At the DFT-r2SCAN level, Li2AcInS4 in I-42m, #121 shows an average electron effective mass of 0.60 m_0. According to DFT-r2SCAN, Mg2InSn2 in P4/mbm, #127 has an average Bader volume per Mg atom of 7.8 Å³, an average Bader volume per In atom of 29.4 Å³ and an average Bader volume per Sn atom of 40.2 Å³.